{"formula": "hafnium tantalum palladium antimonide (HfTaPdSb3)", "sg": "I2_12_12_1", "xc": "r2SCAN+SOC", "remark": "doubtful", "energy of mixing from Ta2PdSb3 and Hf2PdSb3 in the P-4m2 structure [meV/atom]": 8.884}